Calculated properties

Q: What does DFT-r2SCAN give for La2AgAuZn4 in Amm2?
A: The reflectance dip wavelength is 660 nm and the R_min at the reflectivity dip is 58 %.